{"compound": "monoclinic ordered VI₁.₅Br₁.₅", "space_group": "Pm, no. 6", "method": "r2SCAN+U+rVV10", "nearest neighbours (V–Br) [Å]": 2.56, "nearest neighbours (V–I) [Å]": 2.75}